Computed values

When PrAgAl2 in R-3m, no. 166 is calculated with r2SCAN, the relative spread of the superconducting gap over the Fermi surface (r2SCAN, with any SOC correction) is 34 %, the clean-limit London penetration depth (r2SCAN, with any spin-orbit correction) is 71 nm, the ξ0 (clean limit, r2SCAN + any SOC correction) is 189 nm, the λ⟨ω²⟩ is 189.2 meV² and the logarithmic moment ω_log of the Eliashberg spectral function at the r2SCAN level, after any spin-orbit correction is 14.0 meV.
We ran r2SCAN on Y2CuGe4O12 in P-1 and found that its mean free path above which phonons carry half of the heat at 300 K (Boltzmann transport, r²SCAN) is 23.9 nm and its four-phonon contribution to the total scattering rate of heat-carrying phonons at 300 K (BTE, r2SCAN) is 15.2 %.
We ran r2SCAN+U on Ag2V2O7 in C2/c and found that its maximum on-site magnetic moment is 0.35 μB, its Js is 0.00 T and its lowest energy among non-FM spin configurations, referenced to FM is -27 meV per magnetic atom.
We ran HSE06 on CdTi2O5 in Cmcm, no. 63 and found that its calculated Eg^dir is 4.86 eV, its calculated SOC-corrected band gap is 4.85 eV, its calculated density is 4.10 g/cm3 and its energy above the convex hull of competing phases is 64 meV per atom.
When copper(III) oxide in R-3c, no. 167 is calculated with r2SCAN+U, the magnetic moment is 0.00 μB per atom.
We ran r2SCAN on Zr5GeSb3 in P6_3/mcm, no. 193 and found that its magnetic moment is 0.00 μB per atom.
We ran r2SCAN, intrinsic part, bands filled at 300 K on Pd2SnSe3 in P-3m1, no. 164 and found that its unconventional spin Hall conductivity (r²SCAN, spin polarisation along the spin flow) is 141 ħ/e S/cm and its spin Hall conductivity σSH from the r2SCAN meta-GGA is 412 ħ/e S/cm.
We ran r2SCAN on Ta4W3Ru in Pmmm, no. 47 and found that its heat of formation is -0.23 eV/atom.
When the (110) surface of ScGaN2 in Pmc2_1, no. 26 is calculated with r2SCAN, the VBM depth below vacuum is 4.60 eV.
When Ta4Al3 in P6/mmm is calculated with r2SCAN, the calculated density is 11.54 g/cm3, the energy above the convex hull of competing phases is 60 meV per atom, the cohesive energy is 6.34 eV/atom and the DOS at the Fermi level is 0.68 per eV per atom.
When the (221) surface of Mn6CoRu in Cmmm is calculated with r2SCAN, the E_surf is 2.04 J/m2.
We ran r2SCAN+rVV10 on Ag5Cl7 in P-1, no. 2 and found that its calculated density is 4.88 g/cm3, its energy above the convex hull of competing phases is -2 meV per atom, its cohesive energy is 2.74 eV/atom and its DOS at the Fermi level is 0.22 per eV per atom.
When Y2Cu17 in R-3m is calculated with Meep, on r2SCAN, the wire-grid PER at 365 nm is 21.3 dB and the transmission of the wire grid at 365 nm is 66 %.
We ran r2SCAN on LiTbSb2 in P4/nmm, no. 129 and found that its K0 is 55 GPa.
When scandium monotelluride in P6_3/mmc, no. 194 is calculated with r2SCAN+rVV10, the calculated density is 5.71 g/cm3, the energy above the convex hull of competing phases is 16 meV per atom, the cohesive energy is 4.71 eV/atom and the DOS at the Fermi level is 0.57 per eV per atom. As measured, ScTe (hexagonal, P63/mmc) has a density of 5.65 g/cm³ (298 K).
When MgSbF5 in C2/c, no. 15 is calculated with r2SCAN+rVV10, the magnetic moment is 0.00 μB per atom.